Crystal, Symmetry, Case, Theory, Result
SnVSe3S, -, "ultrathin sheet, +0.8% biaxial strain in its plane", PBE, density of states within about 0.2 eV of the Fermi energy 0.413 states/eV per atom; spin polarization ratio near the Fermi energy 54.33 %; largest atomic spin magnetic moment 1.133 Bohr magnetons
TaHfVSe6, #156, "+3% biaxial strain in the (0001) plane, other dimensions held", PBE+D3(BJ), density of states within about 0.2 eV of the Fermi energy 0.471 states/eV per atom; spin polarization ratio near the Fermi energy 42.06 %; largest atomic spin magnetic moment 1.271 Bohr magnetons; strain energy 16.11 meV atom⁻¹; mean in-plane stress (negative in compression) 3.906 GPa
ZrWMo2N4, P2/m, "+2% biaxial strain in the (010) plane, other dimensions held", PBE, density of states within about 0.2 eV of the Fermi energy 0.491 states/eV per atom; strain energy 20.82 meV atom⁻¹; mean in-plane stress (negative in compression) 14.63 GPa
FeB-type TiSi, Pnma, -, AM05, density of states within about 0.2 eV of the Fermi energy 0.295 states/eV per atom